{"compound": "(100) tetragonal ScMnPt2 surface", "space_group": "I4/mmm, No. 139", "system": "6.1 Å film", "method": "TM", "net magnetic moment [μB per atom]": 1.08}
{"compound": "(001) tetragonal Fe2Pt surface", "space_group": "I4_1/amd, No. 141", "system": "16.9 Å film", "method": "EV93", "net magnetic moment [μB per atom]": 2.00}
{"compound": "(100) tetragonal KNa2CrO4 surface", "space_group": "I-42m, No. 121", "system": "8.6 Å film", "method": "HISS", "net magnetic moment [μB per atom]": 0.12}
{"compound": "rhombohedral Fe3Ga2", "space_group": "R-3m, No. 166", "method": "vdW-DF-cx", "net magnetic moment [μB per atom]": 1.23}
{"compound": "monoclinic Ti3VPd8", "space_group": "C2/m, No. 12", "method": "DFT-PBEsol", "remark": "doubtful: it relaxed to a cell whose proportions differ from the given one's by over 8%", "net magnetic moment [μB per atom]": 0.09}
{"compound": "(100) tetragonal Co3Pt surface", "space_group": "I4/mmm, No. 139", "system": "5.4 Å film", "method": "HSEsol", "remark": "doubtful: the cells may be in different spin or electronic states, so their differences needn't come from the stated change", "net magnetic moment [μB per atom]": 1.66}
{"compound": "(11-20) CsNiCl3-type rubidium cobalt trichloride surface", "system": "6.9 Å film", "method": "DFT (r2SCAN)", "net magnetic moment [μB per atom]": 0.60}
{"compound": "Sc3MnAl3Si2", "space_group": "P-62m", "method": "DFT (LDA)", "remark": "not the ground state", "net magnetic moment [μB per atom]": 0.14}